| formula | system | functional | remark | solution energy (corundum and H2O consumed, monoclinic HfO2 formed) [eV per Al] | change in the vacuum level difference across the slab relative to the undoped slab (surface closer to the dopants minus surface farther away) [eV] |
|---|---|---|---|---|---|
| a free-standing (001) film of 6 cation layers cut from monoclinic (P21/c) HfO2 | 2×1 cell, bare, doped with 1 Al for Hf and 1 interstitial H per 53 Å² cell, dopants in the second cation layer | r2SCAN+rVV10 | not checked against measurements | 0.521 | -0.26 |